In experiments on InCl3 (C2/m), the density is 3.45 g/cm³ and the cohesive energy is 2.92 eV per atom (heats of formation). According to GGA-PBE, indium trichloride (Cmc21, no. 36) has a calculated density of 2.84 g/cm3, a decomposition energy (negative if stable) of -269 meV per atom and an E_coh of 2.81 eV/atom.